rutile ZnF2 by PBEsol → calculated band gap 3.35 eV [observed: band gap 7.0 eV]